transition-state theory on HSE06-D3(BJ)//r²SCAN+rVV10 gives the reaction SiCl2* → SiCl* + Cl* (decomposition of an adsorbed fragment; the group's Cl moves to a surface Ge atom that is bonded to its site) bridging neighbouring atoms of two dimers in one row (Si and Si) on otherwise clean 2×1 surface of fully strained Si0.5Ge0.5(001) on Si, in-plane strain −2.0% (in-plane supercell area 2.36 nm²) (remark: r2SCAN+rVV10 missed its lab check on barriers; one random arrangement of the alloy; the reference surface relaxed to a lower form) a log10[k(400 °C)/s⁻¹] of 7.1, a log10[k(600 °C)/s⁻¹] of 8.3, a log10[k(800 °C)/s⁻¹] of 9.2 and a log10[k(1000 °C)/s⁻¹] of 9.7.

HSE06-D3(BJ)//r²SCAN+rVV10 with a ωB97M-V cluster correction gives the etch step (*O)2SiF2 + CHF3(g) → (*O)SiF3 + *OCHF2 (CHF3 breaking the Si-O back bond) on α-quartz SiO2(0001) with 9.7 F per nm² (1.44 nm² cell) (remark: r2SCAN+rVV10 missed its lab check on barriers) an activation barrier relative to the adsorbed reactants of 3.16 eV, an energy of the transition state with respect to the infinitely separated reactants of 3.00 eV, an E_a (reverse) of 1.68 eV and an overall reaction barrier, taken as the greatest climb from any state to one after it of 3.16 eV.